The (111) surface of YNiSb (space group F-43m) (ending in Y over Ni, from the bulk band edges) was studied in r²SCAN, where its ionization energy equals 3.1 eV.